First-principles data

compound & space group & system & method & remark & result \\
\hline
reduced-density amorphous InGaZnO$_4$ (ρ = 4.75 g cm⁻³) & - & O atom (bonded to 2 Ga and 1 Zn at 1.85 to 2.00 Å), undefected host, quenched structure no. 6 & r2SCAN with semicore states & such values missed their lab check; a learned potential made the glass & ¹⁷O NMR quadrupolar coupling parameter C_Q 4.80 MHz \\
Cu$_2$O(100) with bridging OH at an areal density of 5.6/nm², standing in for copper's native oxide & - & reaction Ru(tmm)(CO)3 → Ru(tmm)(CO)2* + CO (Ru(tmm)(CO)3 = tricarbonyl(trimethylenemethane)ruthenium) at a full inhibitor layer of acetylacetone (enol) (bound by Hacac + OH* → C5H7O2* + H2O; 2.8 per nm²), lateral cell area 1.43 nm², under 10 Pa of gas & transition-state theory on r2SCAN+rVV10 & not checked against measurements; a higher saddle may lie on the way; from a constrained structure, not a true saddle; the constraint may raise the top; with estimated vibrations & log10(A / s⁻¹) for the reaction from the adsorbed state at 250 °C 12.4; base-10 logarithm of the unimolecular rate constant from the adsorbed state in s⁻¹ at 250 °C -15.5 \\
α-Al2O3 & R-3c & Ge on Al's site next to a vacancy of O, charge 0, spin 1/2, about C1 symmetry, nucleus: Ge with 3 O at 1.95 to 2.20 Å, part of the defect and with the most spin & DD-PBE0 on HSE06 geometries & the isotropic part lacks core polarization & isotropic ⁷³Ge hyperfine constant -858 MHz; ⁷³Ge dipolar hyperfine constant T (A∥ = a$_{iso}$ + 2T) -5.34 MHz \\
the gas-phase oxidative addition Ir(acac)(CO)2 + CH4 → IrH(acac)(CH3)(CO)2 & - & acac: acetylacetonate & r2SCAN-D4//ωB97X-D3(BJ) & the same calculation in ωB97M-V missed its lab check on transition metals' reaction enthalpies; a species has a lower, rearranged form & ΔH$_{rxn}$ at 298 K 54.1 kJ mol⁻¹ \\
Ta & Im$\bar{3}$m & (Si$_\text{Ta}$–V$_\text{Ta}$) defect complex, lowest-energy structure on the migration pathway & DFT (PBEsol) & a rival form or path lies close; this method missed its lab check & defect relaxation volume -13.3 Å³ \\
gas-phase reaction SiCl3OCH3 → SiHCl3 + HCHO & - & - & r2SCAN+rVV10//PBE0-D3(BJ) & - & enthalpy of reaction at 298 K 208.9 kJ mol⁻¹ \\
MoP & P$\bar{6}$m2 & freestanding 3.02-nm-thick (0001)-oriented thin film, 19 atomic planes, both outermost planes Mo, [1$\bar{1}$00] transport at 300 K & PBEsol on rescaled r2SCAN geometries & not checked against measurements & Sharvin conductance per unit width 24.3 G₀/nm; Sharvin conductance per unit cross section G$_{Sh}$/A 0.628 ×10¹⁵ S/m²; (G$_{bal}$/A)/(G$_{bal}$/A)_bulk 1.01; fraction of bulk conductivity at the same constant scattering time 0.698 \\
WOCl4 adsorbed on bare Ru(0001) & - & coverage 0.99 per nm², reacted: split into WOCl3 (on Ru) and Cl (on Ru), 1 W-Cl bond opened & r2SCAN+rVV10 & - & net Bader charge of the original adsorbate species -1.10 e; ΔΦ 0.02 eV \\
ALD surface step SiH$_4$* + Cl* → SiH$_3$* + HCl* on Mo(110) with 8.9 nm⁻² of preadsorbed Cl & - & slab cell with a surface area of 1.12 nm² & harmonic transition-state theory on optB88-vdW//rev-vdW-DF2 & the same calculation in rev-vdW-DF2 missed its lab check on clean surfaces' barriers; the layer rearranges into a higher form than its reference, and a lower one may exist; a lower path, on which other bonds change too, may exist; only an estimate, as no saddle converged & log10 of the reverse reaction rate per site in s⁻¹ at unit coverages and 300 °C 1.2 \\
monoclinic HfO2 & P21/c & Ca on Hf's site, charge -2, no free-carrier scattering, 1e20 defects/cm³, averaged over directions & r2SCAN + T-matrix and Boltzmann transport & this method missed its lab check on dopants that give free carriers; the defect's scattering is probably a little low; the host's anharmonic force constants fit less well than usual & k$_L$ (T = 300 K, boundary scattering length 20 nm) 4.84 W/mK; k$_L$ (T = 300 K, boundary scattering length 100 nm) 7.40 W/mK; k$_L$ (T = 300 K, boundary scattering length 1000 nm) 10.3 W/mK \\
a-InGaZnO (In:Ga:Zn = 4:2:3) & - & Zn atom (bonded to 4 O; 3.46 Å from the defect) at an O vacancy (charge 0; the missing O was bonded to 2 In, 1 Ga and 1 Zn; nearest metals In at 1.7 Å, Zn at 1.9 Å, In at 2.5 Å, Ga at 2.6 Å and Zn at 3.5 Å) & HSE06 on r2SCAN geometries & such values missed their lab check; a learned potential made the glass; it may ionize in a larger cell & C_Q (e²qQ/h) of ⁶⁷Zn 33.6 MHz \\
gas-phase reaction SiH3(NHEt) → SiH3 + NHEt & - & - & a collision-limit estimate on ωB97M(2)//PBE0-D3(BJ) & not checked against measurements & log10(k∞,max/s⁻¹) at 200 °C -26.4; log10(k∞,max/s⁻¹) at 300 °C -18.5; log10(k∞,max/s⁻¹) at 400 °C -13.0 \\